formula  case  method  remark  result
amorphous Si3N4 with 4.3 NH2 and 4.3 NH per nm²  reaction [C5H7O2]* + Mo(CO)6 → [C5H7O2]Mo(CO)5* + CO at a full inhibitor layer of acetylacetone (enol) (bound by Hacac + NH2* → C5H7O2* + NH3; 3.4 per nm²), 1.16 nm² cell, gas at 10 Pa  transition-state theory on HSE06-D3(BJ)//r2SCAN+rVV10  not checked against measurements; its edge-sharing tetrahedra may be unusually reactive; one patch of a glass that a learned potential made; the slab has a lower form; with estimated vibrations  log10 of the site-normalized net reaction rate in s⁻¹ at 150 °C, with competing channels neglected -8.3; log10 of the site-normalized net reaction rate in s⁻¹ at 250 °C, with competing channels neglected -6.6; log10 of the site-normalized net reaction rate in s⁻¹ at 350 °C, with competing channels neglected -5.4
bare molybdenum(110)  reaction RuCp2 → C10H9Ru* + H* (by C-H scission; RuCp2 = bis(cyclopentadienyl)ruthenium), 1.12 nm² periodic slab, gas held at 10 Pa  transition-state theory on rev-vdW-DF2//r2SCAN+rVV10  this method missed its lab check on sticking probabilities; assumes that the H is carried off; crowded by its periodic images; the adsorbed molecule has a nearly broken bond  log10 of the site-normalized net reaction rate in s⁻¹ at 150 °C, with competing channels neglected 4.2; log10 of the site-normalized net reaction rate in s⁻¹ at 250 °C, with competing channels neglected 4.2; log10 of the site-normalized net reaction rate in s⁻¹ at 350 °C, with competing channels neglected 4.1; log10 of the site-normalized net reaction rate in s⁻¹ at 450 °C, with competing channels neglected 4.1
amorphous HfO₂ surface with an OH density of 6.7 nm⁻²  reaction O-[C3H9Si]* + Hf(NMe2)4 → O-Hf(NMe2)3* + [C3H9Si]NMe2 (Hf(NMe2)4 = tetrakis(dimethylamido)hafnium) at a full inhibitor layer of chlorotrimethylsilane (bound by SiMe3Cl + H* → SiC3H9* + HCl; 2.5 per nm²), 1.19 nm² periodic slab, gas held at 10 Pa  transition-state theory on ωB97M-V//r2SCAN+rVV10  not checked against measurements; an unconfirmed saddle; one patch of a glass that a learned potential made; other bonds change too; with estimated vibrations  log10 of the site-normalized net reaction rate in s⁻¹ at 150 °C, with competing channels neglected -17.5; log10 of the site-normalized net reaction rate in s⁻¹ at 250 °C, with competing channels neglected -15.6; log10 of the site-normalized net reaction rate in s⁻¹ at 350 °C, with competing channels neglected -14.4
amorphous SiO2 with 4.1 OH per nm²  reaction O-[C4H12NSi]* + Hf(OiPr)4 → O-Hf(OiPr)3* + [C4H12NSi]OiPr (Hf(OiPr)4 = tetraisopropoxohafnium) at a full inhibitor layer of bis(dimethylamino)dimethylsilane (bound by SiMe2(NMe2)2 + H* → SiC4H12N* + C2H7N; 2.1 per nm²), 1.45 nm² cell, gas at 10 Pa  transition-state theory on optB88-vdW//r2SCAN+rVV10  not checked against measurements; an unconfirmed saddle; one patch of a glass that a learned potential made; the slab has a lower form; with estimated vibrations  log10 of the site-normalized net reaction rate in s⁻¹ at 150 °C, with competing channels neglected -10.7; log10 of the site-normalized net reaction rate in s⁻¹ at 250 °C, with competing channels neglected -9.6; log10 of the site-normalized net reaction rate in s⁻¹ at 350 °C, with competing channels neglected -8.9
bare tungsten(110)  reaction [C5H7O2]* + Mo(CO)6 → [C5H7O2]Mo(CO)5* + CO at a full inhibitor layer of acetylacetone (enol) (bound by Hacac → C5H7O2* + ½ H2; 2.7 per nm²), 1.48 nm² periodic slab, gas held at 10 Pa  transition-state theory on optB88-vdW//r2SCAN+rVV10  not checked against measurements; with estimated vibrations  log10 of the site-normalized net reaction rate in s⁻¹ at 150 °C, with competing channels neglected -19.9; log10 of the site-normalized net reaction rate in s⁻¹ at 250 °C, with competing channels neglected -16.6; log10 of the site-normalized net reaction rate in s⁻¹ at 350 °C, with competing channels neglected -14.3
bare TiN(100)  reaction GaMe3 → GaMe2* + Me* (GaMe3 = trimethylgallium), 1.16 nm² cell, gas at 10 Pa  transition-state theory on r2SCAN+rVV10  this method missed its lab check on sticking probabilities; the product can fall back, so it assumes a further step that takes 1 s; the saddle may be that of another motion; with estimated vibrations  log10 of the site-normalized net reaction rate in s⁻¹ at 150 °C, with competing channels neglected -6.9; log10 of the site-normalized net reaction rate in s⁻¹ at 250 °C, with competing channels neglected -6.2; log10 of the site-normalized net reaction rate in s⁻¹ at 350 °C, with competing channels neglected -7.5; log10 of the site-normalized net reaction rate in s⁻¹ at 450 °C, with competing channels neglected -8.5
hydroxylated monoclinic ZrO2(-111), with 4.5 bridging OH per nm²  reaction Hf(MeCp)2Me(OMe) → Hf(MeCp)2(OMe)* + Me* (Hf(MeCp)2Me(OMe) = methoxo(methyl)bis(methylcyclopentadienyl)hafnium), 1.33 nm² cell, gas at 10 Pa  transition-state theory on r2SCAN+rVV10  this method missed its lab check on sticking probabilities; includes a rearrangement of the surface; the product can fall back, so it assumes a further step that takes 1 s; with estimated vibrations  log10 of the site-normalized net reaction rate in s⁻¹ at 150 °C, with competing channels neglected -0.5; log10 of the site-normalized net reaction rate in s⁻¹ at 250 °C, with competing channels neglected -3.3; log10 of the site-normalized net reaction rate in s⁻¹ at 350 °C, with competing channels neglected -5.5; log10 of the site-normalized net reaction rate in s⁻¹ at 450 °C, with competing channels neglected -7.2
amorphous Al₂O₃ surface with an OH density of 7.2 nm⁻²  reaction O-H* + Mo(NtBu)2(NMe2)2 → O-Mo(NtBu)(NHtBu)(NMe2)2* (Mo(NtBu)2(NMe2)2 = bis(tert-butylimido)bis(dimethylamido)molybdenum), 2.22 nm² periodic slab, gas held at 10 Pa  transition-state theory on r2SCAN+rVV10  this method missed its lab check on sticking probabilities; a lower path may exist; a proton moves first, over the path's highest saddle; includes a surface proton's move; one patch of a glass that a learned potential made; the product can fall back, so it assumes a further step that takes 1 s; the product is barely a minimum; the slab has a lower form  log10 of the site-normalized net reaction rate in s⁻¹ at 150 °C, with competing channels neglected -0.4; log10 of the site-normalized net reaction rate in s⁻¹ at 250 °C, with competing channels neglected -4.1; log10 of the site-normalized net reaction rate in s⁻¹ at 350 °C, with competing channels neglected -6.7; log10 of the site-normalized net reaction rate in s⁻¹ at 450 °C, with competing channels neglected -8.6